Computed values

PBEsol predicts that a sheet of HfTe2I2 has an ionization energy of 5.27 eV.